Calculated properties

Calculations on wz-AlN with Sc on 50% of all cation sites, ordered into alternate cation layers along c (monodomain state, Al24Sc24N48 cell at its equilibrium lattice parameters) with HSE06 (remark: functionals disagree widely) yield a piezoelectric tensor component e33 of 1.95 C m⁻².